Task: estimate the r2SCAN + Boltzmann transport with a constant mean free path result for Ir₂LaGe₂ (No. 129) (DFT-r2SCAN optimised crystal structure) (remark: not checked against measurements).
Answer: transverse orbital magnetoresistance Δρ/ρ (averaged over three axes, with field times mean free path at 100 T nm) 0.79 %, transverse orbital magnetoresistance Δρ/ρ (averaged over three axes, with field times mean free path at 1000 T nm) 36 %, longitudinal orbital magnetoresistance Δρ/ρ (averaged over three axes, with field times mean free path at 100 T nm) 0.25 % and longitudinal orbital magnetoresistance Δρ/ρ (averaged over three axes, with field times mean free path at 1000 T nm) 5.4 %

Q: What does dielectric-dependent range-separated hybrid r2SCAN give for interstitial vanadium inside the layer in free-standing monolayer 2H-MoSe2?
A: The highest stable charge is 1 e and the lowest stable charge is -1 e.